Computed values

We ran GGA-PBEsol on the scandium gallium phosphide Sc₅GaP₆ [P4/mmm] and found that its formation energy is -1.24 eV per atom.
When C₁₅H₂₆O₃S [P1] (P = 1 GPa) is calculated with HSE06+D3(BJ) (remark: doubtful: the cell may not be fully relaxed), the theoretical smallest direct gap is 5.822 eV and the hole mass (harmonic mean over directions) is 3.809 m_e.
We ran HSE12s on intermetallic Ni₅In₂ [Cccm] and found that its volume is 13.2 Å³ per atom.
We ran r²SCAN on intermetallic VPd₇ [I4/mmm] and found that its lattice constant a is 3.910 Å, its lattice constant c is 15.35 Å, its density is 11.26 g/cm³, its mean distance to the nearest neighbour is 2.697 Å, its shortest distance from V to its first shell of neighbours is 2.674 Å and its longest distance from V to its first shell of neighbours is 2.765 Å.